At the RPBE level, Ru diffusion along the Σ11 [1-10] symmetric tilt boundary with a (113) boundary plane in fcc Rh (remark: the same calculation in r2SCAN missed its lab check; not relaxed in its magnetic state) shows a segregation energy from the Rh lattice interior, most stable bulk site as reference (negative = stable segregation) of 0.00 eV.